Computed values

oxygen-vacancy–hydrogen complex near the interface of o-Hf0.5Zr0.5O2(100) grown on a-SiO2, 1.8 Å into the orthorhombic Hf0.5Zr0.5O2 from interface 1 | hybrid DFT (HSE06) (remark: one site in one model; a metastable level; the passivant doesn't stay bonded at the defect; includes a wider rearrangement of the stack; its depth differs with its charge; this method missed its lab check) | thermodynamic transition level (+2/+1) with respect to the valence band maximum of orthorhombic Hf0.5Zr0.5O2: 2.53 eV
amorphous organosilica (SiCOH) with a quarter of its siloxane linkages replaced by Si-CH2-Si (represented by Si32C16O48H32), reaction Si-C + HBr → Si-Br + H-C of one molecule with one Si-C bond, at one 1.87 Å bond picked for a low product, with the attacked Si bonded to 2 O and 2 C, and the leaving C to 2 H and 2 Si at angles of 103°, 114° and 116° to the bond, with the molecule beside it, before it reacts | r2SCAN+rVV10 (remark: the glass is a bond-switching model) | separation between the Si under attack and the departing C: 1.86 Å | Si–Br_mol distance at the attacked Si: 4.09 Å | distance between the attacking molecule's bromine and the transferring hydrogen: 1.44 Å | leaving C–transferred H separation: 4.43 Å